First-principles data

GAM gives Cs2AgTlCl4F2 (I4/mmm) a conduction-band effective mass of 0.36 mₑ.
GGA-PBEsol predicts that trigonal BaSrSe2O8 (P-3m1) has a conduction-band effective mass of 0.53 mₑ.
BEEF-vdW gives trigonal ZrPt3S8 (P-3m1) (remark: doubtful: it relaxed to a cell whose proportions differ from the given one's by over 8%) a conduction-band effective mass of 0.56 mₑ.
r²SCAN predicts that IrAlS (Pmn21) has a conduction-band effective mass of 0.64 mₑ.
GGA-PBEsol gives BaSrPCl (R3m) a conduction-band effective mass of 0.46 mₑ.
LDA gives cubic K2ZrWO6 (Fm-3m) (remark: doubtful) a conduction-band effective mass of 0.43 mₑ.
HSE06 gives HgGa4As4S (R3m) a conduction-band effective mass of 0.06 mₑ.
MGGAC predicts that orthorhombic Al2PBi (Pmc21) (remark: doubtful) has a conduction-band effective mass of 0.27 mₑ.
MGGAC gives trigonal Cs3NaMo2O8 (P-3m1) (remark: doubtful) a conduction-band effective mass of 4.65 mₑ.
HSE06 gives monoclinic Li2ZnSiSe2S2 (C2) a conduction-band effective mass of 0.48 mₑ.
r2SCAN+D3(BJ) gives triclinic Al2Ge4O11 (P-1) a conduction-band effective mass of 0.44 mₑ.
r²SCAN gives cubic Cs2AuI (Fm-3m) a conduction-band effective mass of 0.40 mₑ.
GAM gives Li2TlPO4 (I-42m) a conduction-band effective mass of 0.71 mₑ.
SCAN predicts that hexagonal BaCdSe2 (P63/mmc) has a conduction-band effective mass of 0.18 mₑ.
GGA-PBEsol predicts that cubic Cs2KRhCl6 (Fm-3m) has a conduction-band effective mass of 0.84 mₑ.
MS0 predicts that orthorhombic BeHgZnTe3 (Imm2) has a conduction-band effective mass of 0.10 mₑ.
mTASK predicts that orthorhombic Hf2N2Se (Immm) (remark: doubtful) has a conduction-band effective mass of 0.44 mₑ.
GGA-PBEsol predicts that rhombohedral YAuSe2 (R-3m) has a conduction-band effective mass of 0.30 mₑ.
LDA predicts that triclinic AlInGa2S4Se2 (P1) has a conduction-band effective mass of 0.16 mₑ.
GGA-PBEsol gives rhombohedral Rb2Cs2HgP2 (R-3m) a conduction-band effective mass of 0.28 mₑ.
r²SCAN predicts that orthorhombic CsTlSiCl5Br (Imm2) has a conduction-band effective mass of 0.58 mₑ.
r2SCAN+D4 predicts that triclinic CaBr2Cl2 (P-1) (remark: doubtful) has a conduction-band effective mass of 1.21 mₑ.
GGA-PBEsol gives tetragonal RbCsMgCl4 (I4mm) a conduction-band effective mass of 0.39 mₑ.
r2SCAN+D4 predicts that orthorhombic Li2CdCl2Br2 (Cmmm) has a conduction-band effective mass of 0.35 mₑ.